[r²SCAN+rVV10] clean Mo(110), C atom (bonded to 2 H and 2 C; C-C 1.51 to 1.52 Å) of intact adsorbed BuNH2, 0.89 nm⁻² coverage: C-H bond length (min) = 1.10 Å, length of the longest carbon–hydrogen bond = 1.11 Å, vertical position with respect to the top non-H surface atom prior to adsorption = 3.3 Å
[RPBE//rev-vdW-DF2] Ru(C₂H₅)* + O* → Ru(C₂H₄)* + OH* step on the (101̄5) surface of Ru (remark: this method puts whole depositions too far uphill): ΔrE for separately adsorbed species = -0.03 eV
[PBEsol] vacancy-compensated Al-doped Pca2₁ Hf₀.₅Zr₀.₅O₂, Al on 18.8% of cation sites and vacancies on 4.69% of O sites, zero stress, one Hf₁₃Zr₁₃Al₆O₆₁ special quasirandom structure (SQS): direction-averaged clamped-strain static permittivity = 22.4, clamped static relative permittivity along a (long axis) = 21.1, static dielectric constant along b at fixed strain = 23.0, ε33^S (static, polar axis c) = 23.1
[RPBE at r²SCAN's lattice] zircon-type hafnium silicate, O-site F adjacent to interstitial H, charge 0, C1 symmetry, local vibrational mode: the 2nd highest of 4, a bend or wag of H across its bond to Si: harmonic mode frequency ω (96-site supercell, Brillouin zone sampled at one point) = 1350 cm^-1
[PBEsol on HSE06 geometries] 4H-SiC in P63mc, B on C's site, 4H polytype, charge +1, spin 1, on the quasi-cubic site of C, about Cs symmetry, nucleus: Si with 3 C at 1.88 to 1.89 Å and 1 B at 1.93 Å, 1.93 Å from the atom with the most spin (remark: the ground state is unsure; the isotropic part lacks core polarization): Fermi-contact hyperfine coupling a for silicon-29 = 11.3 MHz, A_dip(²⁹Si) (A∥ = A_iso + 2A_dip) = 0.27 MHz
[r²SCAN+rVV10] NH₃ on the hydroxylated (111) surface of cubic bixbyite Y₂O₃, 3.1 bridging OH nm⁻², molecularly adsorbed at 0.52 per nm² (remark: a bond of the surface opens): shortest N_ads–Y_surf bond distance = 2.53 Å, shortest N-H···O hydrogen bond length, from adsorbate H to acceptor O = 1.88 Å, largest change in N-H bond length on adsorption = 0.021 Å
[HSE06 at r²SCAN's lattice] beta-Si3N4 in P63/m, interstitial C, charge +1, C1 symmetry, local vibrational mode: the highest of 2, mainly a stretch of N-C: harmonic vibrational wavenumber = 1398 cm^-1
[ωB97X-D3(BJ)] gaseous GaMe2F⁻, doublet, anion of: fluorodimethylgallium: zero-point energy = 1.951 eV